Computed values

| Crystal | Symmetry | System | Method | Result |
|---|---|---|---|---|
| TiTaN | P3m1 | - | the Boltzmann equation for a metal (r2SCAN, scaled by Ziman's formula, with PBEsol's spin-orbit correction) | ρ$_{ph}$(77 K) from Ziman's formula (r2SCAN, with any SOC correction) 2.02 uOhm cm |
| Co$_{2}$Sn$_{3}$Te$_{3}$ | R-3 | start: r²SCAN | GW (G₀W₀@r2SCAN) | computed band gap 1.01 eV |